Computed values

## tetragonal Ti3Pd2 intermetallic (space group P4/mmm), (110) facet, 6.0 Å film
r²SCAN+rVV10 results
DOS within ~0.2 eV of EF: 0.977 states/eV per atom
spin polarization near the Fermi level: 26.25 %
maximum site-projected spin moment: 1.155 μ_B

## hexagonal InGa4Bi intermetallic (space group P6/mmm), (11-20) facet, 11.8 Å film
r2SCAN results
remark: doubtful
DOS within ~0.2 eV of EF: 0.451 states/eV per atom

## tetragonal barium titanium oxide (Ba3Ti2O6) (space group I4/mmm), (101) facet, 7.8 Å film
HSEsol results
DOS within ~0.2 eV of EF: 0.451 states/eV per atom

## C14 Laves phase ScTc2 (space group P63/mmc), (10-10) surface, 9.0 Å film
LDA results
DOS within ~0.2 eV of EF: 0.886 states/eV per atom

## BaScAu (space group P4/nmm), (100) surface, 12.0 Å film
BEEF-vdW results
DOS within ~0.2 eV of EF: 1.547 states/eV per atom

## scandium iridium silicide (Sc4Ir2Si), (0001) thin film, about 15 Å thick (on the ordered crystal's own axes)
PBEsol results
DOS within ~0.2 eV of EF: 0.556 states/eV per atom

## trigonal Au2Zn3 intermetallic (space group P-3m1), (10-10) facet, 11.1 Å film
GAM results
DOS within ~0.2 eV of EF: 0.319 states/eV per atom

## trigonal IrCo intermetallic (space group P-3m1), (10-10) facet, 9.2 Å film
TM results
DOS within ~0.2 eV of EF: 1.249 states/eV per atom
spin polarization near the Fermi level: -15.45 %
maximum site-projected spin moment: 1.931 μ_B

## (100)-oriented monoclinic FeCaO2Cl surface (space group C2/m), 14.1 Å film
PBEsol results
remark: not the ground state
DOS within ~0.2 eV of EF: 0.420 states/eV per atom
spin polarization near the Fermi level: -55.19 %
maximum site-projected spin moment: 3.122 μ_B

## (001)-oriented clinopyroxene FeCaGe2O6 surface, 7.8 Å film
PBEsol results
DOS within ~0.2 eV of EF: 0.284 states/eV per atom
spin polarization near the Fermi level: -93.56 %
maximum site-projected spin moment: 3.452 μ_B

## SrRuSi3 (space group I4mm), (100) surface, 8.4 Å film
HSE06 results
DOS within ~0.2 eV of EF: 0.390 states/eV per atom

## Y2CoMnO6 (space group P21/c), (010) surface, 8.3 Å film
r2SCAN results
DOS within ~0.2 eV of EF: 0.249 states/eV per atom
spin polarization near the Fermi level: -47.62 %
maximum site-projected spin moment: 3.167 μ_B

## La3CoAl3Si2 (space group P-62m), (10-10) surface, 12.2 Å film
PBEsol results
DOS within ~0.2 eV of EF: 0.601 states/eV per atom

## tetragonal cerium copper silicide (CeCu2Si2) (space group I4/mmm), (100) facet, 4.0 Å film
PBEsol results
DOS within ~0.2 eV of EF: 2.755 states/eV per atom

## hexagonal Y3NiIn3Sn2 intermetallic (space group P-62m), (10-10) facet, 6.5 Å film
PBEsol results
DOS within ~0.2 eV of EF: 0.555 states/eV per atom

## orthorhombic titanium niobium oxide (TiNbO4) (space group Pmma), (100) facet, 3.9 Å film
PBEsol results
DOS within ~0.2 eV of EF: 0.318 states/eV per atom
spin polarization near the Fermi level: 44.95 %
maximum site-projected spin moment: 0.344 μ_B

## hexagonal Cu7Zn2 intermetallic (space group P-62m), (10-10) facet, 6.0 Å film
PBEsol results
DOS within ~0.2 eV of EF: 0.331 states/eV per atom

## (10-10)-oriented trigonal ordered Ta0.5Nb0.5W2 surface (space group P-3m1), 11.7 Å film
r²SCAN+SOC results
remark: doubtful
DOS within ~0.2 eV of EF: 0.646 states/eV per atom

## trigonal LaScNi2Ga2 intermetallic (space group P-3m1), (10-10) facet, 11.0 Å film
HSE06 results
DOS within ~0.2 eV of EF: 0.629 states/eV per atom

## orthorhombic Pd4Au intermetallic (space group Immm), (001) facet, 13.9 Å film
PBEsol results
DOS within ~0.2 eV of EF: 1.924 states/eV per atom

## Rh4Pd intermetallic, (001) thin film, about 14 Å thick ({110} on the underlying cubic axes), with Ir for the outermost Rh
HISS results
DOS within ~0.2 eV of EF: 0.876 states/eV per atom

## tetragonal LaSc5Rh4 intermetallic (space group P4/mmm), (101) facet, 12.6 Å film
rMS-RPBEl results
remark: doubtful
DOS within ~0.2 eV of EF: 0.642 states/eV per atom

## tetragonal TiPt2Cu intermetallic (space group I4/mmm), (100) facet, 7.8 Å film
PBEsol results
DOS within ~0.2 eV of EF: 1.042 states/eV per atom

## TaNbC (space group P3m1), (11-20) surface, 7.8 Å film
PBEsol results
DOS within ~0.2 eV of EF: 0.628 states/eV per atom

## PdAl (space group P213), (110) surface, 13.7 Å film
HSE06 results
DOS within ~0.2 eV of EF: 0.285 states/eV per atom

## trigonal gold indium antimonide (Au7In6Sb2) (space group P-3m1), (0001) facet, 18.7 Å film
PBEsol results
remark: doubtful
DOS within ~0.2 eV of EF: 0.392 states/eV per atom

## trigonal Nb2W3Mo4 intermetallic (space group P-3m1), (10-10) facet, 7.7 Å film
r2SCAN results
DOS within ~0.2 eV of EF: 0.769 states/eV per atom

## Ru3Ni (space group P-6m2), (11-20) surface, 5.3 Å film
PBEsol results
DOS within ~0.2 eV of EF: 1.559 states/eV per atom
spin polarization near the Fermi level: -4.59 %
maximum site-projected spin moment: 0.421 μ_B

## Rh8Co (space group I4/mmm)
PBEsol results
remark: not the ground state
DOS within ~0.2 eV of EF: 1.407 states/eV per atom
spin polarization near the Fermi level: 8.28 %
GH: 164.6 GPa
Young's modulus (Voigt–Reuss–Hill average): 413.0 GPa
C11: 525.0 GPa
C12: 119.3 GPa

## rhombohedral Co2CuSn4 intermetallic (space group R-3m), (10-11) facet, 10.5 Å film
HSE06 results
DOS within ~0.2 eV of EF: 0.576 states/eV per atom

## trigonal CoCu3Al6 intermetallic (space group P3m1), (11-20) facet, 4.1 Å film
r2SCAN results
DOS within ~0.2 eV of EF: 0.516 states/eV per atom

## (100)-oriented orthorhombic Ga3NPSb surface (space group Imm2), 3.7 Å film
PBEsol results
DOS within ~0.2 eV of EF: 0.143 states/eV per atom